First-principles data

CH3NC(CH3)NCH2 + O → CH3NC(CH3)NCH + OH reaction with all species adsorbed on Ru(10-11) by r²SCAN+rVV10//rev-vdW-DF2 (remark: not checked against measurements) => reaction energy (each species adsorbed separately) -0.01 eV